First-principles data

* monoclinic Fe2O6U (No. 14): DFT-r2SCAN maximum atomic magnetic moment μ_max 3.62 Bohr magnetons, volume magnetization μ0M 0.00 T, energy advantage of parallel spin alignment over the best alternative arrangement -335 meV per magnetic atom
* triclinic F5Mn2 (No. 2): r2SCAN+U crystallographic density Dx 3.65 g/cm3, energy above the lowest-energy combination of other phases -5 meV/atom [lab value: F5Mn2 (phase not stated): density = 3.93 g/cm³ (powder, X-ray density from the cell, X-ray diffraction)]